First-principles data

| formula | symmetry | case | method | remark | change in the work of rigid separation from the pure host value, per hydrogen atom [eV] | critical stress σ<sub>c</sub> for rigid cleavage, estimated at the r²SCAN peak-stress opening [GPa] | estimated change in peak cohesive stress (σ<sub>max</sub> − σ<sub>max</sub>,pure)/σ<sub>max</sub>,pure at the r2SCAN peak-traction opening [%] |
|---|---|---|---|---|---|---|---|
| monoclinic Ga<sub>2</sub>O<sub>3</sub> (gallium oxide) | C2/m | (100) cleavage with H occupying interstitial sites on the fracture plane, β-Ga2O3-type, lattice b < c < a, β = 104°, H at 5.64/nm² or 1 per primitive surface cell, charge-neutral, 1.83 Å gap at the cut, O-terminated top and bottom | r2SCAN+rVV10 on r2SCAN geometries | not checked against measurements | -0.70 | 10.5 | -40.3 |